DFT results

Within DFT (r2SCAN), an O atom (bonded to 2 In and 1 Ga at 1.79 to 2.14 Å) in amorphous ternary oxide containing indium and gallium in a mole ratio of 1 to 2 (non-defective cell, melt-quench realization 2) (remark: such values missed their lab check; a learned potential made the glass) is found to have a ¹⁷O quadrupole coupling constant (C_Q) of 4.74 MHz and an asymmetry parameter η of the electric field gradient tensor of 0.28. An O atom (bonded to 1 In and 3 Zn at 2.05 to 2.07 Å) in InGaZnO4 (amorphous, low density, 5.24 g/cm³) (non-defective cell, melt-quench realization 1) was studied in LAK on r2SCAN geometries (remark: such values missed their lab check; a learned potential made the glass), where its ¹⁷O quadrupole coupling constant (C_Q) equals 2.47 MHz.